Formula & Symmetry & Functional & Remark & Theoretical lowest direct bandgap [eV] & measured \\
\hline
orthorhombic AuYOS & Cmme, no. 67 & PBEsol & - & 0.330 & - \\
trigonal cadmium selenide (CdSe) & P3$_1$21, no. 152 & HSE06 & doubtful & 1.214 & CdSe (P63mc): band gap = 1.74 eV (300 K) \\
monoclinic sodium lanthanum tantalum oxide (NaLa$_2$TaO$_6$) & P2$_1$/c, no. 14 & M06-HF & - & 12.86 & - \\
CAl4Cl6O & R3m & DD-PBE0 & - & 4.242 & - \\